{"formula": "W2ReS5Se", "sg": "Cm", "case": "sheet, 2 layers", "xc": "rev-vdW-DF2", "average DOS within approximately ±0.2 eV of the Fermi level [states/eV per atom]": 0.467}
{"formula": "Sc2SiSe(001) slab", "sg": "No. 63", "case": "7.4 Å thick layer", "xc": "LDA", "remark": "doubtful: the average over energy may be far from the value at the Fermi level itself, and can even change the other way", "average DOS within approximately ±0.2 eV of the Fermi level [states/eV per atom]": 0.713}
{"formula": "Pd2TeSe6", "sg": "P-31m", "xc": "r2SCAN", "average DOS within approximately ±0.2 eV of the Fermi level [states/eV per atom]": 0.432}
{"formula": "Fe-Ni compound FeNi2", "case": "film with its surfaces parallel to the (001) planes, about 9 Å thick, with platinum in place of the outermost iron", "xc": "HSE06", "average DOS within approximately ±0.2 eV of the Fermi level [states/eV per atom]": 0.230, "spin polarisation near the Fermi level [%]": -11.64, "maximum local spin moment [Bohr magnetons]": 3.397}